Computed values

| crystal | symmetry | case | method | remark | result |
|---|---|---|---|---|---|
| reaction Ir(acac)3* + O* → Ir(acac)2* + CH3C(O)2CHC(CH3)O* on Ir(111) precovered with 5.0 O per nm² | - | 1.61 nm² cell, acac: acetylacetonate | r2SCAN+rVV10//rev-vdW-DF2 | the same calculation in rev-vdW-DF2 missed its lab check on clean surfaces' barriers; the barrier may be too low, as DFT didn't follow the whole path; the path may rise further; only an estimate, as no saddle converged | barrier height from the separately adsorbed reactants 2.90 eV |
| zinc interstitial in amorphous ZrO$_2$ | - | charge +2, Fermi level at mid-gap, mean over cells' lowest sites | r2SCAN+rVV10 on r2SCAN geometries | not checked against measurements; a learned potential made the glass | heat of solution relative to bulk Zn -1.31 eV; solution energy relative to an isolated Zn atom -2.99 eV |
| amorphous SiO2 with 4.1 OH per nm² | - | reaction O-H* + ZnEt2 → O-ZnEt* + C2H6 (ZnEt2 = diethylzinc) at a full inhibitor layer of (dimethylamino)trimethylsilane (bound by SiMe3(NMe2) + H* → SiC3H9* + C2H7N; 2.8 per nm²), 1.45 nm² cell | ωB97M-V//r2SCAN+rVV10 | not checked against measurements; one patch of a glass that a learned potential made; the slab has a lower form | transition-state energy relative to the separated reactants 0.46 eV; activation energy E$_a$ referenced to the adsorbed state 1.09 eV; energy of the adsorbed products relative to the separated reactants -1.56 eV; overall reaction energy, separated reactants to separated products -1.26 eV |
| amorphous 3:1:2 indium-gallium-zinc oxide | - | In atom (with a share of the trapped electrons; neighbours O at 2.16, 2.16, 2.21, 2.29 and 2.29 Å; nearest metal In at 2.96 Å; 1.89 Å from the defect) at an O vacancy (charge 0; the missing O was bonded to 2 In and 1 Ga; nearest metals In at 1.7 Å, In at 1.9 Å, Ga at 2.3 Å, In at 3.3 Å and In at 3.7 Å) | LAK ΔSCF on r2SCAN geometries | not checked against measurements; a learned potential made the glass; it may ionize in a larger cell | XPS chemical shift ΔE$_b$ of the In 3d level relative to its mean in the defect-free film -0.81 eV |
| conversion of MoONCl* and H* to MoON* and HCl* on the mixed Mo–N termination of β-Mo$_2$N(001) | - | - | harmonic transition-state theory on optB88-vdW//rev-vdW-DF2 | the same calculation in rev-vdW-DF2 missed its lab check on barriers; only an estimate, as no saddle converged | log10 of the site-normalized forward rate constant in s⁻¹ at unit coverages, 200 °C -13.9; log10 of the site-normalized forward rate constant in s⁻¹ at unit coverages, 300 °C -9.1; log10 of the site-normalized forward rate constant in s⁻¹ at unit coverages, 400 °C -5.8; log10 of the reverse rate coefficient in s⁻¹ per surface site at 300 °C, for unit coverages of the reacting species 10.4 |
| bare Co(0001) | - | ordered monolayer of the phosphonic acid C11H23O3P (R-PO(OH)2 → RPO3H* + ½ H2, R = undec-10-enyl), 4.76 molecules per nm², 1 per cell | rev-vdW-DF2 | - | number of tail bonds in the gauche conformation 0 per cell; number of adsorbate–surface bonds averaged over the molecules 3 per molecule; average adsorbate–substrate bond length d(O–Co) 2.15 Å |
| amorphous 3:1:1 indium-gallium-zinc oxide | - | In atom (bonded to 5 O; 2.74 Å from the defect) at interstitial H (charge -1; as a hydroxyl; nearest metals In at 2.5 Å, Zn at 2.7 Å, In at 2.7 Å, In at 2.8 Å and Zn at 3.1 Å) | r2SCAN | such values missed their lab check, which had only other elements; a learned potential made the glass; it may ionize in a larger cell; metals trap two of the electrons, and in HSE06 such forms are almost never as stable as charge +1 | C_Q(¹¹⁵In) 186 MHz; electric field gradient asymmetry parameter 0.57 |
| Ta$_3$Br$_7$ | Cmce | - | r2SCAN+rVV10//rev-vdW-DF2 | not checked against measurements | ΔH$_f$(298 K) from Ta(s) and Br$_2$(g, 1 bar), harmonic approximation -1.223 eV atom⁻¹ |